ωB97X-D3(BJ) gives the homogeneous gas reaction in which W(CO)5 oxidatively adds CH3OH to afford WH(CH3O)(CO)5 (remark: the path may end in a higher isomer of the product) an interatomic distance of the former O–H bond in the product of 3.63 Å and a Mayer bond order between the formerly bonded O and H atoms in the product of 0.03.